Calculated properties

Formula; Space group; Case; Theory; Remark; Calculated energy band gap [eV]
LiSr2AgSb2; P-6m2; -; HSEsol; -; 0.85
B1 TiC; -; -0.75% uniaxial strain parallel to [001]; r2SCAN+rVV10; -; 0.00
H1 Na3 O4 Se1; P4̄3m; -; r²SCAN; -; 3.37
Hf2 Nb1 Zn1; P4/mmm; -; r²SCAN; -; 0.00
Ba6 S2 Se3 Te1; C2/m; under biaxial strain of -1% in the (001) plane; B3LYP; -; 3.09
NaZrO3; C2/m; -; DD-r2SCANH; -; 6.29
Si1 Ti1 Zr1; I4/mmm; -; HSE; -; 0.00
CsRb2InBr4; P2/m; -; HSE; -; 4.04
Ac4N2O2BrCl; C222; -; r²SCAN; -; 1.34
Ag2 Ba1 Ga1 Ge1; I4̄m2; -; LDA (VWN); -; 0.00
As1 Bi3 Se6; R3m; -; r2SCAN+D3(BJ); -; 0.37
Au2CdSiS4; Pmn21; on the lattice of Au2ZnSiS4; HSE; -; 2.27
TiSi3C4; R3m; -; GGA-PBEsol; -; 1.13
Ga2 Pt2 Rh1; P3̄m1; -; LDA; -; 0.00
B1 In2 N1 P2; Cm; -0.75% uniaxial strain parallel to [001]; HSE; -; 0.51
Cd1 Mg1 S3 Sn1; Cm; -; LDA; -; 0.53
ordered Ga₀.₈₇₅Al₀.₁₂₅S; P3m1; -0.5% uniaxial strain parallel to [112̄0]; LDA; -; 1.30
C1 Ge1 Si1 Sn1; P3m1; -; MS2; -; 0.00
As4 Ca3 Cd2 Cu2; P3̄m1; using the Ca₃Mg₂Cu₂As₄ cell parameters; r²SCAN; -; 0.50
Ni2 Pt7; P3̄1m; at a pressure of 7.5 GPa; r2SCAN+rVV10; -; 0.00
SnGe3Si6; I-4m2; -1% uniaxial strain along [110]; PBE0; -; 1.45
ordered NiGe₀.₅Si₀.₅; Pmc2₁; -; r²SCAN; -; 0.00
Ag2 Bi2 F4 S1 Se1; Amm2; -; LDA; doubtful: it relaxed to a cell whose proportions differ from the given one's by over 8%; 1.84
Pt1 Rh2 Y1 Zr2; I4/mmm; -; HSE; -; 0.00